Calculated properties

Within optPBE-vdW, the (100) surface of Sc5Bi4Se (I4/mmm) (8.3 Å film) (remark: doubtful: it includes the strain energy of another functional's geometry) is found to have a surface energy per unit area of 0.92 J/m2.
The (001) surface plane of Sc4FeTe (scandium iron telluride) (C2/c, #15) (10.1 Å thick) was studied in r2SCAN+rVV10 (remark: doubtful: it includes the strain energy of another functional's geometry), where its surface energy per unit area equals 1.51 J/m2.